## M-phase (P21/c) Hf$_{0.5}$Zr$_{0.5}$O$_2$ (111) film with 6 layers of metal ions and vacuum on both sides, Hf–Zr alternating planes, no adsorbates, 1 Sr_Hf + 1 V_O / 49 Å², dopants in the outermost cation layer
r²SCAN+rVV10 results
remark: not checked against measurements
average effective coordination number of Sr: 5.9
mean strontium bond length ⟨d⟩: 2.543 Å
average q$_{Bader}$(Sr): 1.64 e
nearest oxygen vacancy–strontium distance: 1.98 Å
average change in bond vectors far from the dopants: 0.01 Å